Computed values

r2SCAN gives Ba₃Pd₂In₃ intermetallic in Cmcm a Drude plasma frequency of 2.74 eV, a root mean square (RMS) electron velocity on the Fermi surface of 3.66 ×10⁵ m/s, a ρ_0 × λ of 25.7 ×10⁻¹⁶ Ω m², a minimum unscreened plasma frequency of 1.77 eV, a ħω_p (max) of 3.79 eV and an electrical resistivity times electron mean free path (ρ·λ) for transport along the best axis of 14.1 ×10⁻¹⁶ Ω m².
r2SCAN gives strontium calcium tin nitride (Sr₂Ca₅Sn₃N₂) in Cmmm a Drude plasma frequency of 1.31 eV, a root mean square (RMS) electron velocity on the Fermi surface of 4.39 ×10⁵ m/s, a ρ_0 × λ of 136 ×10⁻¹⁶ Ω m², a minimum unscreened plasma frequency of 0.42 eV, a ħω_p (max) of 1.78 eV and an electrical resistivity times electron mean free path (ρ·λ) for transport along the best axis of 74.4 ×10⁻¹⁶ Ω m².